Calculated properties

Formula, Space group, Functional, Critical temperature within the anisotropic Migdal–Eliashberg formalism [K], experiment
orthorhombic Ba₂SnSb₂, Immm, anisotropic Eliashberg theory in PBEsol, 3.0, -
La3Th, Pm-3m, anisotropic Eliashberg theory in PBEsol, 13.4, -
hexagonal Zr₂NbMoC₄, P6̄m2, anisotropic Eliashberg theory in PBEsol, 10.4, -
ScNi2In, Fm-3m, anisotropic Eliashberg theory in PBEsol, 0.0, -
trigonal Ra₂Pt, P3̄m1, anisotropic Eliashberg theory in PBEsol, 0.0, -
Ca2IrAl, R3m, anisotropic Eliashberg theory in PBEsol, 0.5, -
rhombohedral LiZr₂PTe₂, R3̄m, anisotropic Eliashberg theory in PBEsol, 0.1, -
PdSe2, Pa-3, anisotropic Eliashberg theory in PBEsol, 8.3, -
312 MAX phase Ti₃GeC₂, -, anisotropic Eliashberg theory in PBEsol, 0.0, -
tetragonal ReAl, P4/nmm, anisotropic Eliashberg theory in PBEsol, 0.0, -
cubic YOs₂, Fd3̄m, anisotropic Eliashberg theory in PBEsol, 10.2, "YOs2 (C14, P63/mmc): superconducting temperature 4.7 K"
NbBeSi, P63/mmc, anisotropic Eliashberg theory in PBEsol, 0.6, -
PtGa, Pnma, anisotropic Eliashberg theory in PBEsol, 0.3, "PtGa (B20, P213): superconducting temperature 1.74 K"
rhombohedral Li₃Al₂, R3̄m, anisotropic Eliashberg theory in PBEsol, 0.0, -
orthorhombic TcP, Pnma, anisotropic Eliashberg theory in PBEsol, 3.1, -
rhombohedral Ac₂BiPo, R3̄m, anisotropic Eliashberg theory in PBEsol, 0.0, -
cubic ScIrC, P2₁3, anisotropic Eliashberg theory in PBEsol, 2.7, -
tetragonal YScIr₂, P4/mmm, anisotropic Eliashberg theory in PBEsol, 0.0, -
Sr2Cu2Ga, P-3m1, anisotropic Eliashberg theory in PBEsol, 0.0, -
B2 MgAg, Pm3̄m, anisotropic Eliashberg theory in PBEsol, 0.0, -
tetragonal Cu₂Be, I4/mmm, anisotropic Eliashberg theory in PBEsol, 0.0, -
cubic LiMgPtSn, F4̄3m, anisotropic Eliashberg theory in PBEsol, 0.0, -
orthorhombic Ra₃SrBi₂, Immm, anisotropic Eliashberg theory in PBEsol, 0.4, -
hexagonal CaBeSi, P6₃/mmc, anisotropic Eliashberg theory in PBEsol, 0.0, -